Task: estimate the HSE result for a titanium–zirconium defect pair (Ti_Hf–Zr_Hf) in ferroelectric orthorhombic hafnia (charge -1, spin 1/2, about C1 symmetry) (remark: the electron may be partly the host's own).
Answer: total hafnium spin population 0.01 electrons, total oxygen spin population 0.07 electrons, total titanium spin population 0.91 electrons and total zirconium spin population 0.00 electrons